Compound, Case, Theory, Remark, log10 of the gas-surface reaction rate per available site (s⁻¹) at a reactant partial pressure of 1 Torr and 100 °C, log10 of the gas-surface reaction rate per available site (s⁻¹) at a reactant partial pressure of 1 Torr and 200 °C, log10 of the gas-surface reaction rate per available site (s⁻¹) at a reactant partial pressure of 1 Torr and 300 °C, log10 of the gas-surface reaction rate per available site (s⁻¹) at a reactant partial pressure of 1 Torr and 400 °C, Common logarithm of the rate coefficient in s⁻¹ for reaction from the adsorbed state at T = 100 °C, Common logarithm of the rate coefficient in s⁻¹ for reaction from the adsorbed state at T = 200 °C
α-cristobalite SiO2(101) with 4.9 single silanols per nm², "reaction OH* + EtOH → OEt* + H2O (surface group's replacement), 1.63 nm² cell", transition-state theory on HSE06-D3(BJ)//r2SCAN+rVV10 with a CCSD(T) cluster correction, not checked against measurements, -10.1, -7.9, -6.4, -5.4, -8.4, -4.1